DFT results

| Compound | Space group | System | Method | Remark | Result |
|---|---|---|---|---|---|
| C2N2S | Cmce, orthorhombic | - | optPBE-vdW | - | median of the energy distribution of optical transitions 7.187 eV |
| CuNbO3 | P21/c | +1% biaxial strain in the (001) plane | HLE16 | - | median of the energy distribution of optical transitions 3.417 eV |
| CdAs2 | I4122 | +1% biaxial strain in the (110) plane | r²SCAN | - | median of the energy distribution of optical transitions 3.282 eV; strain energy per atom 1.415 meV atom⁻¹; average in-plane normal stress (+ tensile, − compressive) 1.019 GPa |
| 4H-SnS2 | - | - | LDA | - | median of the energy distribution of optical transitions 4.828 eV |
| ZnGeP2 | Pmm2, orthorhombic | - | EV93 | - | median of the energy distribution of optical transitions 4.411 eV |
| SrCuSeF | P4/nmm, tetragonal | - | MS2 | - | median of the energy distribution of optical transitions 5.761 eV |
| CuPN2 | I-42d | - | GGA-PBEsol | - | median of the energy distribution of optical transitions 7.138 eV |
| In3AsS3 | Cm, monoclinic | - | v2-sregTM | - | median of the energy distribution of optical transitions 4.732 eV |
| Li6Ba4TaNbN8 | C2, monoclinic | - | GGA-PBEsol | - | median of the energy distribution of optical transitions 5.549 eV |
| CaPbTe2 | P4/mmm, tetragonal | - | GGA-PBEsol | - | median of the energy distribution of optical transitions 2.203 eV |
| MgGa2Te4 | Ama2, orthorhombic | - | HSE | - | median of the energy distribution of optical transitions 4.880 eV |
| Ca2AuO2I | R-3m, rhombohedral | - | r²SCAN | - | median of the energy distribution of optical transitions 7.024 eV |
| BaAgPS4 | I-4 | - | HSE06+BSE | - | median of the energy distribution of optical transitions 6.191 eV |
| AuCl3 | P21/c, monoclinic | under biaxial strain of +0.75% in the (001) plane | rMS-RPBEl | - | median of the energy distribution of optical transitions 4.772 eV |
| Sr2BaAsPO8 | R3m, rhombohedral | - | GGA-PBEsol | - | median of the energy distribution of optical transitions 10.43 eV |
| Cs2Cu2SnTe4 | C222 | - | B1WC | doubtful: the result may have an error that comes from the set-up or the analysis | median of the energy distribution of optical transitions 4.527 eV |